According to r2SCAN+rVV10, rhombohedral HfScI6 [R-3] has a spin polarisation of the current, negative for the minority spin of 0.0 %, a root-mean-square Fermi velocity of 5.50 10⁵ m/s, a lowest plasma frequency of any direction of 0.23 eV, a resistivity times mean free path of 92.6 10⁻¹⁶ Ω m², a resistivity times mean free path, along the best axis of 31.3 10⁻¹⁶ Ω m² and a highest plasma frequency of 2.94 eV.
At the DFT-r2SCAN level, ZrTe2Se [P21/m] shows a spin polarisation of the current, negative for the minority spin of 0.0 %, a lowest plasma frequency of any direction of 0.76 eV, a highest plasma frequency of any direction of 3.13 eV, a resistivity times mean free path of 59.0 10⁻¹⁶ Ω m², a resistivity times mean free path, along the best axis of 36.1 10⁻¹⁶ Ω m² and a resistivity times mean free path, along the worst axis of 294.5 10⁻¹⁶ Ω m².
According to DFT-r2SCAN, hexagonal Pd3SrB2 [P6/mmm] has a spin polarisation of the current, negative for the minority spin of 0.0 %.
At the DFT-r2SCAN level, orthorhombic WV [Imma] shows a spin polarisation of the current, negative for the minority spin of 0.0 %.
At the DFT-r2SCAN level, tetragonal Cd4Rh3La2O2 [I4/mmm] shows a spin polarisation of the current, negative for the minority spin of 0.0 %, a lowest plasma frequency of any direction of 1.12 eV, a highest plasma frequency of any direction of 2.88 eV, a resistivity times mean free path of 29.0 10⁻¹⁶ Ω m², a resistivity times mean free path, along the best axis of 21.2 10⁻¹⁶ Ω m² and a resistivity times mean free path, along the worst axis of 108.0 10⁻¹⁶ Ω m².
At the r2SCAN+rVV10 level, trigonal Pd2NiTe6 [P-3m1] shows a spin polarisation of the current, negative for the minority spin of 0.0 %, a root-mean-square Fermi velocity of 6.39 10⁵ m/s, a lowest plasma frequency of any direction of 4.64 eV, a resistivity times mean free path of 14.9 10⁻¹⁶ Ω m², a resistivity times mean free path, along the best axis of 14.6 10⁻¹⁶ Ω m² and a resistivity times mean free path, along the worst axis of 15.7 10⁻¹⁶ Ω m².
According to r2SCAN+rVV10, Chevrel-phase Mo6LaSe8 has a spin polarisation of the current, negative for the minority spin of 0.0 %, a root-mean-square Fermi velocity of 1.21 10⁵ m/s, a lowest plasma frequency of any direction of 0.88 eV, a resistivity times mean free path of 51.9 10⁻¹⁶ Ω m², a resistivity times mean free path, along the best axis of 30.2 10⁻¹⁶ Ω m² and a resistivity times mean free path, along the worst axis of 80.9 10⁻¹⁶ Ω m².
At the DFT-r2SCAN level, hexagonal Sn3Th5 [P6_3/mcm] shows a spin polarisation of the current, negative for the minority spin of 0.0 %, a lowest plasma frequency of any direction of 2.33 eV, a highest plasma frequency of any direction of 3.27 eV, a resistivity times mean free path of 28.6 10⁻¹⁶ Ω m², a resistivity times mean free path, along the best axis of 20.7 10⁻¹⁶ Ω m² and a resistivity times mean free path, along the worst axis of 35.4 10⁻¹⁶ Ω m².
At the r2SCAN+rVV10 level, monoclinic molybdenum sesquisulfide (Mo2S3) [P2_1/m] shows a spin polarisation of the current, negative for the minority spin of 5 %, a root-mean-square Fermi velocity of 3.97 10⁵ m/s, a lowest plasma frequency of any direction of 1.02 eV, a resistivity times mean free path of 26.2 10⁻¹⁶ Ω m², a resistivity times mean free path, along the best axis of 10.3 10⁻¹⁶ Ω m² and a resistivity times mean free path, along the worst axis of 140.6 10⁻¹⁶ Ω m².
According to DFT-r2SCAN, tetragonal GaNiNb4 [P4/mcc] has a spin polarisation of the current, negative for the minority spin of 0.0 %, a lowest plasma frequency of any direction of 2.18 eV, a highest plasma frequency of any direction of 2.89 eV, a resistivity times mean free path of 20.5 10⁻¹⁶ Ω m², a resistivity times mean free path, along the best axis of 15.8 10⁻¹⁶ Ω m² and a resistivity times mean free path, along the worst axis of 24.1 10⁻¹⁶ Ω m².
At the r2SCAN+rVV10 level, orthorhombic Rh2Ho3Ge3 [Cmcm] shows a spin polarisation of the current, negative for the minority spin of 0.0 %, a root-mean-square Fermi velocity of 4.19 10⁵ m/s, a lowest plasma frequency of any direction of 2.21 eV, a resistivity times mean free path of 25.6 10⁻¹⁶ Ω m², a resistivity times mean free path, along the best axis of 17.3 10⁻¹⁶ Ω m² and a resistivity times mean free path, along the worst axis of 36.8 10⁻¹⁶ Ω m².
According to r2SCAN+rVV10, hexagonal Tc3BaAs3 [P6_3/m] has a spin polarisation of the current, negative for the minority spin of 0.0 %, a root-mean-square Fermi velocity of 2.64 10⁵ m/s, a lowest plasma frequency of any direction of 1.59 eV, a resistivity times mean free path of 23.7 10⁻¹⁶ Ω m², a resistivity times mean free path, along the best axis of 12.0 10⁻¹⁶ Ω m² and a resistivity times mean free path, along the worst axis of 46.2 10⁻¹⁶ Ω m².